Simulation summary

KSrSCl (R3m, rhombohedral) by DFT-LDA => orientationally averaged effective hole mass (harmonic average) 1.404 m_e
TiBiS2 (P-6m2) by DFT (PBEsol) (remark: without LO-TO splitting) => highest optical phonon frequency at Γ 411 1/cm
SrMgGaGe₂ (I4̄m2, tetragonal) by OFR2 => N(E) within ~0.2 eV of EF 0.320 states/eV per atom
Sr₂Al₃Ge (P6̄m2, hexagonal) by DFT (r2SCAN) => unit cell dimension a 4.392 Å, unit cell dimension c 9.670 Å, volumetric mass density 3.379 g/cm3, ⟨dNN⟩ 2.849 Å
Y₂CuAl (Fm3̄m, cubic) by PET-OMat-S (machine-learned potential) => frequency of the lowest Γ-point optical mode (negative values denote imaginary frequencies) 48.74 1/cm
TaCo₂In (Fm3̄m, cubic) by DFT (r2SCAN) => ΔHf -0.16 eV/atom
SrZnHgAl₂ (Cmcm, orthorhombic) by MS-B86bl => volume per atom 22.2 Å3/atom
NbV₂S₆ (R3̄, rhombohedral) by rVV10 => N(E) within ~0.2 eV of EF 0.592 states/eV per atom, DOS spin polarization near EF 21.57 %, maximum site-projected spin moment 0.774 μ_B
Cs2HfI6 (Fm-3m) by TASK => calculated bandgap energy 3.26 eV
Cs₃RbSr₂Ca₂As₄ (Fmm2, orthorhombic) by DFT (PBEsol) => aggregate compressional wave velocity VP 2.935 km s⁻¹, transverse acoustic velocity vT in polycrystalline form 1.569 km s⁻¹, elastic-constant Debye temperature TD 156.0 K
Cd3Ga3Te2SeI3 (P31m) by rVV10 => me* 0.09 m_e
Zn₂SbTe (P6̄m2, hexagonal) by hybrid DFT (HSE06) => calculated bandgap energy 0.00 eV